Computed values

- Ga4GeBi2Se in I-42m, tetragonal: SevenNet-0 (machine-learned potential) lowest Γ-point phonon frequency excluding acoustic modes (imaginary reported as negative) 48.26 cm^-1